First-principles data

compound; space group; case; theory; remark; γ_surf [J/m^2]
LaScNi2Ga2; P-3m1, No. 164; (10-10) facet, 11.0 Å film; PET-OMat-S (machine-learned potential); -; 1.48
wolframite-type MgMoO4; P2/c, No. 13; (010) facet, 11.4 Å film; WC; doubtful: it includes the strain energy of another functional's geometry; 0.63
RbGaPH; P3m1, No. 156; (11-20) facet, 7.9 Å film; r2SCAN; -; 0.42
YPt2In; P2_1/m, No. 11; (010) facet, 6.5 Å film; r²SCAN+SOC; doubtful: it includes the strain energy of another functional's geometry; 1.43
PuOBr; P4/nmm; (100) surface, 8.1 Å film; PBEsol+U; doubtful: it includes the strain energy of another functional's geometry; 0.51
CrIr5; Amm2, No. 38; (110) facet, 5.7 Å film; PET-OMat-S (machine-learned potential); -; 2.88
W2MoCo3; Pmm2; (110) surface, 6.4 Å film; SOGGA; doubtful: it includes the strain energy of another functional's geometry; 3.02
Sc4CSn2; I4/mmm, No. 139; (001) facet, 7.4 Å film; r²SCAN+D3(BJ)-ATM; -; 0.80
InGaBSb3; Imm2, No. 44; (100) facet, 6.2 Å film; PBEsol; -; 0.55
Sc3AuO6; P-1, No. 2; (100) facet, 9.6 Å film; r²SCAN+D3(BJ); -; 1.76
NbNi2; Cmcm; (110) surface, 7.7 Å film; MACE-MPA-0 (machine-learned potential); -; 2.32
LaPd4Sn2; P4_2/mnm, No. 136; (100) facet, 12.0 Å film; r2SCAN; doubtful: it includes the strain energy of another functional's geometry; 1.36
Mg2Y2Cu; Ibam, No. 72; (100) facet, 12.7 Å film; r2SCAN; -; 1.19
Zr6Ru5Pd; Immm, No. 71; (001) facet, 6.9 Å film; PET-MAD-S 1.6 (machine-learned potential); -; 2.34
Ni2MnIn; Fm-3m, No. 225; (110) facet, 4.2 Å film; CHGNet 0.3.0 (machine-learned potential); -; 0.77
BaIr2; P4_332, No. 212; (001) facet, 6.7 Å film; PBEsol; -; 1.45